First-principles data

crystal & space group & system & theory & remark & result \\
\hline
Cl adsorbed on clean RuAl(110), coverage 12.0 nm⁻² & - & removal of one surface atom as AlCl3(g), 1.00 nm² cell & rev-vdW-DF2//r²SCAN+rVV10 & not checked against measurements; a rebuilt layer, which a real surface needn't reach; an upper bound; r2SCAN+rVV10's magnetism here may be an artefact & energy required for removal at the least strongly held site found, any ligands being taken from the surface 1.39 eV \\
α-cristobalite SiO₂(101) surface with 4.9 single silanol groups per nm² & - & Mg atom (in C7H9MgO3; bonded to C, and to 3 O of the surface) of the adsorbed product of the step O-Mg(EtCp)* + O3 → O-Mg(EtCpO3)* (earlier: Mg(EtCp)2 binds at O-H and loses EtCp as EtCpH), coverage 0.61 per nm² & PBEsol ΔSCF on r²SCAN+rVV10 geometries & not checked against measurements; the product may have lower forms & core-level Mg 2p3/2 binding-energy shift (relative to Mg bonded to 10 C in gaseous Mg(EtCp)2) -0.27 eV \\
H:Si(100)-2×1 with both atoms of every dimer singly terminated & - & reaction Si-H* + ZrI4 → Si-ZrI3* + HI (ligand exchange on a hydrogen-ended surface), 1.18 nm² cell & transition-state theory on HSE06-D3(BJ)//r²SCAN+rVV10 & not checked against measurements & log10 of the reaction rate per free site (s⁻¹) from the gas phase at 1 Torr and 100 °C -9.0; log10 of the reaction rate per free site (s⁻¹) from the gas phase at 1 Torr and 200 °C -7.2; log10 of the reaction rate per free site (s⁻¹) from the gas phase at 1 Torr and 300 °C -5.9; log10 of the reaction rate per free site (s⁻¹) from the gas phase at 1 Torr and 400 °C -5.0; log10 k for the surface reaction of the adsorbed reactant (k in s⁻¹, 100 °C) -6.5; log10 k for the surface reaction of the adsorbed reactant (k in s⁻¹, 200 °C) -2.5 \\
oxygen vacancy close to the interface between amorphous SiO₂ and (2̄01) β-Ga₂O₃ & - & 0.4 Å into the amorphous SiO2 from interface 1, total charge 0, reaction: the O vacancy + H2 → 2 H on its cations & HISS & one path at one site in one model; not checked against measurements & energy of the initial state with respect to the neutral site plus free H₂ 0.35 eV; apparent activation energy relative to the separated neutral site and gas-phase H₂ 0.69 eV; ΔEFS vs. neutral site + H₂(g) -2.65 eV \\
4H-SiC(000-1), with one H on each top C atom & - & etch step H2O2(g) → H2O (near the surface, with no covalent bond to it) + O (on the site's neighbour Si and a further C), with the surface's Si-C parted (the first reaction of H2O2 near the C-Si back bond of (*Si)3CH), 0.98 nm² cell & rev-vdW-DF2//r²SCAN+rVV10 & r2SCAN+rVV10 missed its lab check on barriers; a structure isn't fully relaxed; another bond may react more easily; on the hexagonally stacked one of this polytype's two terraces & ΔE‡ relative to the adsorbed reactants 1.50 eV; transition-state energy relative to the separated reactants 1.29 eV; ΔE‡_rev 3.30 eV; overall activation barrier ΔE‡ (largest uphill difference between any state and a subsequent one) 1.50 eV \\
CHCCHCCHO adsorbed on Rh(100) & - & - & optB88-vdW//rev-vdW-DF2 & the same calculation in rev-vdW-DF2 missed its lab check & ΔE_form with CH₄, H₂O and H₂ gases as the energy reference 4.77 eV \\
α-alumina & - & lead incorporated on the aluminum sublattice (Pb_{Al}), in its lowest form at each charge & DD-r²SCAN & not checked against measurements & relaxation volume of the defect with charge -1, electron chemical potential at the VBM 18.9 Å³; ΔV_rel (q = -1, EF = EC) 10.9 Å³; change in formation energy per unit tensile biaxial strain in the (001) plane for charge state -1 with the Fermi level at the valence band maximum -738 meV/%; ∂E_form/∂ε for [100] uniaxial loading with free lateral relaxation, tensile strain positive, charge -1, Fermi energy at the VBM -260 meV/% \\
GaF3(01-12) at its sixfold site & - & reaction Ga* + 3 F* + 3 SiBr4(g) → Ga vacancy + GaBr3(g) + 3 SiFBr3(g) at a top Ga atom (originally bonded to 6 F), 2.01 nm² cell & HSE06-D3(BJ)//r²SCAN+rVV10 & r2SCAN+rVV10 missed its lab check on which materials etch & overall reaction energy per atom removed 1.08 eV \\
transition state of the gas-phase abstraction Ni(tmeda)Cl2 + Cl → Ni(CH3N(CH2)CH2CH2N(CH3)CH3)Cl2 + HCl & - & doublet path; tmeda: tetramethylethylenediamine & ωB97X-D3(BJ) & spin-contaminated & imaginary frequency magnitude 978 1/cm; Hirshfeld charge of the first reactant fragment 0.14 e; excess of spin-up over spin-down electrons on the first reactant's atoms 0.66 \\
hydroxyl-covered (0001) facet of hexagonal-phase La₂O₃ (10.0 OH/nm²) & - & band of the bend of OH bonded to three La (mixed with the bend of OH bonded to Hf and two La; the 3rd highest in wavenumber of 4 such; 6 modes per cell) at the reacting site before the step O-H* + O-HfCl3* → (O)2HfCl2* + HCl (earlier: HfCl4 binds at O-H and loses Cl as HCl), 1.2 nm² cell & r²SCAN+rVV10 & such values missed their lab check in r2SCAN+rVV10; one of several forms of this termination & intensity-weighted average harmonic wavenumber 496 1/cm; harmonic freq. (deuterated, H → D) 364 1/cm \\
C interstitial near the amorphous Al₂O₃/amorphous InGa₃Zn₂O₈ interface & - & 0.8 Å into the amorphous InGa3Zn2O8 from interface 2, bonded to 1 Ga + 2 O at charge +2, bonded to 1 Ga + 1 In + 1 O at charge 0 & HISS & one site in one model; one charge is only metastable; the glass itself may hold the carrier; includes a wider rearrangement of the stack; the same calculation in HSE06 missed its lab check & +2/+1 CTL referenced to the VBM of amorphous InGa₃Zn₂O₈ 4.72 eV; +2/0 CTL referenced to the VBM of amorphous InGa₃Zn₂O₈ 4.14 eV \\
the gas-phase ligand exchange CrO2Cl2 + SiH2Cl2 → CrH(O)2Cl + SiHCl3 & - & - & PBE0-D3(BJ)//ωB97X-D3(BJ) & not checked against measurements; a species has a lower, rearranged form & molar reaction enthalpy ΔrH at T = 298 K -3.0 kJ mol⁻¹ \\
the gas-phase dissociative electron attachment e⁻ + Ru(PF3)5 → Ru(PF3)4 + PF3⁻ & - & - & B2GP-PLYP-D3(BJ)//ωB97X-D3(BJ) & not checked against measurements & thermochemical onset at 0 K 2.39 eV \\
cubic AlOs & Pm3̄m & bromine interstitial migration & r²SCAN+rVV10 + harmonic transition-state theory on rescaled r²SCAN geometries and vibrations & not checked against measurements; the small cell strains the interstitial, raising its energy; the small cell strains the saddle, raising its energy; most of the impurity would be trapped at vacancies, so a measured diffusivity would be lower & log10 of the diffusion coefficient in m²/s at 100 °C -20.4; log10 of the diffusion coefficient in m²/s at 400 °C -14.2; log10 of the diffusion coefficient in m²/s at 800 °C -11.3; Arrhenius activation energy Ea of diffusion at 400 °C 1.04 eV; log10 of the diffusion pre-exponential factor D0 (m²/s) at 400 °C -6.4 \\
β-Si3N4(0001) with 6.0 NH2 and 6.0 NH per nm² & - & band of the N-H stretch of weakly hydrogen-bonded NH bonded to two Si (mixed with the antisymmetric N-H stretch of weakly hydrogen-bonded NH2 bonded to Hf and Si; one mode per cell) at the reacting site after the step N-H* + Hf(NMe2)4 → N-Hf(NMe2)3* + HNMe2, 1.5 nm² cell & rev-vdW-DF2 & such values missed their lab check in r2SCAN+rVV10; the product may have lower forms & ν̃_harm 3410 1/cm \\
cubic Al₃InP₄ & P4̄3m & oxygen interstitial (Oᵢ), an ordered alloy, with the pure elements as reservoirs & rev-vdW-DF2 with HSE06 band edges & a lower state may be missing; not checked against measurements & formation energy with the Fermi level at midgap -1.84 eV; q minimizing the formation energy E_f(q) at EF = Eg/2 above the VBM 0.00 e \\
GaN(101̄0) with one NH₂ on each surface Ga atom and one H on each surface N atom & - & Hf atom (in C6H18HfN3; bonded to 3 N, and to 2 N of the surface) of the adsorbed product of the step N-H* + Hf(NMe2)4 → N-Hf(NMe2)3* + HNMe2, coverage 1.01 per nm² & PBEsol ΔSCF on r²SCAN+rVV10 geometries & its lab check passed, but had no case like this; its calibration, in a metal, may not carry over; the product may have lower forms; less sure for a transition metal in a compound & Hf 4f7/2 core ionization energy (relative to the vacuum level of the surface with no adsorbate, calibrated using one experimental peak) 18.71 eV \\
zincblende ZnO with 8.33% La and 4.17% charge-compensating vacancies on the cation sublattice & - & stress-free, one quasi-random Zn42La4O48 cell & r²SCAN & not checked against measurements & a lattice parameter 4.605 Å \\
H/Ge(001)-(2×1), H-covered everywhere but the reaction site & - & reaction CH3* + H* → CH4(g) (recombinative desorption) at facing atoms of two dimer rows (Ge-CH3 and Ge-H), 2.56 nm² cell & RPBE//r²SCAN+rVV10 & r2SCAN+rVV10 missed its lab check on barriers & forward reaction barrier, Ea,fwd 2.15 eV; Eb,rev referenced to the adsorbed products 1.19 eV \\
monoclinic HfO₂ (1̄11) surface after fluorination (18.3 × 10¹⁴ F atoms/cm²) & - & F atom (bonded to W; F-W 1.82 Å) of intact adsorbed WF6, coverage 0.76 per nm² & r²SCAN ΔSCF on r²SCAN+rVV10 geometries & its lab check passed, but had no case like this; the surface is metastable, as it has a lower form; a bond of the surface opens; less sure, as electrons probably drifted into a level that the hole pulls down & F 1s core ionization energy (relative to the vacuum level of the surface with no adsorbate, calibrated using one experimental peak) 693.83 eV \\
GaAs & F-43m & ordered alloy with Sb on 1 of 4 As sites, neutral Ga4As3Sb cell of symmetry P-43m, in shear on (111) along [11-2], other stresses relaxed & HSE06 on r²SCAN geometries & on a coarse k-mesh that may miss the band edges & E_LUMO − E_HOMO at the r²SCAN σ_max (0 in case of carrier doping by the impurity) 0.00 eV \\
amorphous In-Ga-Zn oxide (In:Ga:Zn = 1:3:6) & - & O atom (bonded to 1 Ga and 2 Zn at 1.83 to 1.96 Å), defect-free, quenched sample 6 & r²SCAN with semicore states & such values missed their lab check; a learned potential made the glass & NQCC C_Q for ¹⁷O 3.38 MHz \\
amorphous In-Zn-O with In:Zn = 1:3 & - & O atom (bonded to 1 In and 3 Zn; to 2 In and 2 Zn without the defect; 2.68 Å from the defect) at an O vacancy (charge +2; the missing O was bonded to 4 Zn; nearest metals Zn at 1.5 Å, Zn at 1.9 Å, Zn at 2.8 Å, Zn at 2.9 Å and Zn at 3.0 Å) & r²SCAN & not checked against measurements; a learned potential made the glass; includes a lasting rearrangement of the glass; without the cell's charged background, about 0.2 eV higher per unit of positive charge; with the core hole its sign may differ & initial-state O 1s core-level shift (CLS) from the mean O binding energy in the defect-free film 0.45 eV; initial-state O 1s core-level shift (CLS) from the same atom's binding energy in the pristine structure 0.30 eV \\
TaCl5 adsorbed on bare Ta(110) & - & coverage 0.81 per nm², intact & vdW-DF2 & the same calculation in r2SCAN+rVV10 missed its lab check; at best metastable, as a reacted form is lower in r2SCAN+rVV10 & adsorption energy, negative when adsorption is favourable -2.87 eV \\
amorphous InGaZnO4 with 6.9 OH per nm² & - & band of the wag of SiH2 bonded to N and O (one mode per cell) at the reacting site before the step O-SiH2(NHtBu)* + H2O → O-SiH2(OH)* + tBuNH2 (earlier: SiH2(NHtBu)2 binds at O-H and loses NHtBu as tBuNH2), 1.2 nm² cell & GGA-PBEsol & not checked against measurements; one small patch, and a learned potential made the glass; rough, from few k-points & IIR per cell (in-plane, x + y) 420 km/mol \\
reaction Ni(EtCp)2* → Ni(cyclo[C(CHCH3)CHCHCHCH])(EtCp)* + H* on Ni/Si-terminated NiSi(010) (axes b < a < c) & - & - & harmonic transition-state theory on optB88-vdW//rev-vdW-DF2 & the same calculation in rev-vdW-DF2 missed its lab check on barriers; an adsorbate's ring lies on the surface, and has nearly left its metal & log10 of the reverse rate constant in s⁻¹ at 300 °C, per site at unit coverages -4.0 \\
carbon & #227 & substitutional Mn atom, charge +1, spin 1, about C3v symmetry, nucleus: C with 4 C at 1.54 to 1.55 Å, 2.97 Å from the atom with the most spin, mean of 12 alike & r²SCAN on HSE06 geometries & - & integrated spin magnetization in the atom's Voronoi volume -0.002 electrons \\
W(110)-(2×1) with 0.5 ML of O in threefold hollow sites & - & O atom (in ClMoO2; bonded to Mo, and to W of the surface; one of 2 alike) of the adsorbed product of the step MoO2Cl2 → MoO2Cl* + Cl*, coverage 0.88 per nm² & RPBE ΔSCF on r²SCAN+rVV10 geometries & its lab check passed, but had no case like this; the product may have lower forms & O 1s binding energy (referenced to the Fermi level, calibrated to one measured line) 530.09 eV \\
O-deficient, Gd-doped monoclinic HfO₂ (P21/c), 6.25% of cation sites holding Gd and 1.56% of O sites empty for charge neutrality & - & clamped to the polar phase's (001) plane at +3% biaxial strain, in its own lowest orientation, one quasi-random Hf30Gd2O63 cell & r²SCAN+rVV10 & not checked against measurements & total energy relative to the ferroelectric orthorhombic (Pca2_1) film -95.5 meV per formula unit \\
2H-MoSe2 & P63/mmc & Gd on Mo's site & G0W0 from r²SCAN + r²SCAN+rVV10 relaxation energies & a charge may not be stable; not converged with the cell's size; not checked against measurements; 4f levels left out & (-2/-3) triple acceptor level above the valence band 1.29 eV \\
loss of H⁺ from the neutral complex [WO₂(C₂H₄NO₂)(C₂H₅NO₂)(OH)] to give [WO₃(C₂H₄NO₂)(C₂H₅NO₂)]⁻ in water & - & ligand, in any protonation state: glycinate & PBE0-D3(BJ)/SMD//B3LYP-D4 with 12 explicit outer waters & the same calculation in ωB97M-V/SMD missed its lab check; the method's mean absolute error on like measurements is 2.2 log units & acidity constant pK_a at 25 °C 0.1 \\
amorphous Ga-Zn-O with Ga:Zn = 5:1 & - & Ga atom (bonded to 4 O and 1 H; to 4 O without the defect; 1.78 Å from the defect) at an O vacancy holding one H (charge -1; as H on metal; the missing O was bonded to 2 Ga and 1 Zn; nearest metals Ga at 1.4 Å, Ga at 1.8 Å, Zn at 2.8 Å, Ga at 3.2 Å and Ga at 3.3 Å) & LAK on r²SCAN geometries & such values missed their lab check; a learned potential made the glass; metals trap two of the electrons & gallium-71 quadrupolar coupling C_Q 21.4 MHz \\